First-principles data

Formula  Space group  Theory  Remark  Bulk over shear modulus  Longitudinal sound speed [km/s]  Transverse sound speed [km/s]  Mean sound speed [km/s]  Debye temperature [K]  Minimum lattice thermal conductivity [W/(m K)]
Zr<sub>6</sub>MnIn<sub>2</sub>  P-62m  r2SCAN meta-GGA  metallic, and in good metals electrons carry most of the heat  2.09  4.57  2.47  2.75  292  0.67
Ca<sub>2</sub>YCu<sub>4</sub>Ge<sub>4</sub>  Immm  r2SCAN meta-GGA  metallic, and in good metals electrons carry most of the heat  1.50  5.24  3.11  3.45  393  0.94